Calculated properties

formula & symmetry & theory & lowest optical phonon frequency at Γ (imaginary shown as negative) [cm^-1] \\
\hline
NbTaMo4 & Cmmm & PET-MAD-S 1.6 (machine-learned potential) & 137.6 \\